Calculations on C15H16N4O2 (space group Cc) with r2SCAN+rVV10 yield an average volume per atom of 9.5 Å3/atom.
Calculations on NiGeTeO6 (space group P-31c) with r2SCAN+U yield a ΔE to next VB (same spin) of 0.11 eV.